First-principles data

Compound  Symmetry  Theory  Remark  Formation energy from the elements [eV atom⁻¹]
CsRbNa4AsP  C2  SevenNet-0 (machine-learned potential)  doubtful: it relaxed to a cell whose proportions differ from the given one's by over 8%  -0.3
MgHgCu8P4  C2/m  DFT (LDA)  doubtful: it includes the strain energy of another functional's geometry  0.0
MgZn<sub>2</sub>Hg<sub>2</sub>Se<sub>2</sub>Te<sub>3</sub>  P1  DFT-PBEsol  -  -0.4
SnGa4S7  Pc  DFT (r2SCAN)  -  -0.8
Hf<sub>5</sub>ZrS<sub>2</sub>Se<sub>10</sub>  P1  rev-vdW-DF2  -  -1.4
TiPdSi  P-62m  MS-B86bl  doubtful: it includes the strain energy of another functional's geometry  -0.9
Mg6AuGa  I4/mmm  OFR2  doubtful: it includes the strain energy of another functional's geometry  -0.2
Pt2PdIn4  R-3m  hybrid DFT (HSE06)  doubtful: it includes the strain energy of another functional's geometry  -0.6